DFT results

formula  symmetry  experiment  method  remark  enthalpy of formation [eV per atom]
AgCu5Al2  R-3m  -  PET-OMAD-S (machine-learned potential)  -  -0.13
Ta4Co7Ge6  Im-3m  -  DFT (PBEsol)  -  -0.36
ZrSn3O8  P-4m2  -  DFT (r2SCAN)  doubtful: it includes the strain energy of another functional's geometry  -2.32
ThCr2Si2-type LaPd2As2  -  -  vdW-DF  -  -0.81
InGaSe2  I222  -  RPBE  -  -0.51
PbMg5Se6  P3m1  -  MACE-MPA-0 (machine-learned potential)  -  -1.11
CoCu  Pmm2  -  LAK  doubtful: it includes the strain energy of another functional's geometry  0.19
rock salt TaC  -  formation enthalpy -144.1 kJ/mol, or -0.7467 eV/atom (298 K)  DFT (PBEsol)  -  -0.68
CdAs2O6  P-31m  -  DFT (LDA)  doubtful: it includes the strain energy of another functional's geometry  -1.51
NbTi3O8  P2/m  -  DFT (PBEsol)  -  -3.02
Ga2SeS  R3m  -  PBE+D3  -  -0.65
TiNb3Ru6Al2  P-3m1  -  PET-OMat-S (machine-learned potential)  -  -0.56